Computed values

crystal, symmetry, theory, remark, highest-frequency Γ mode without LO–TO splitting [cm⁻¹]
Na2AuCoO4, Amm2, PBEsol, not the ground state; without LO-TO splitting, 637
ScAsSe, Pnma, PET-OMAD-S (machine-learned potential), without LO-TO splitting, 286
BaBi2O6, P-31m, MACE-MPA-0 (machine-learned potential), without LO-TO splitting, 580
La2YRhPd2Sn3, Amm2, MACE-MPA-0 (machine-learned potential), without LO-TO splitting, 177
RbKCaH4, I4mm, PBEsol, without LO-TO splitting, 1222
MnCoPtAl, F-43m, SevenNet-0 (machine-learned potential), without LO-TO splitting, 216
YPt3P, I4mm, PET-OMAD-S (machine-learned potential), without LO-TO splitting, 455
Ba2ThAg2Se5, C2/m, PBEsol, without LO-TO splitting, 201
LaAuZn2Ge, I4mm, PBEsol, without LO-TO splitting, 207
KTlSe3, Cmc21, PET-MAD-S 1.6+D3(BJ) (machine-learned potential), without LO-TO splitting, 247
Mg2HfZn3, P4/mmm, PBEsol, without LO-TO splitting, 238
CrRh4, I4/m, SevenNet-l3i5 (machine-learned potential), without LO-TO splitting, 217
Y4AgAl3, P4/mmm, PBEsol, without LO-TO splitting, 238
Ti2Ni2Zn3, R-3m, PBEsol, without LO-TO splitting, 296
Mg2CdZnO4, P3m1, PBEsol, without LO-TO splitting, 605
ScZr8, P6/mmm, PBEsol, without LO-TO splitting, 190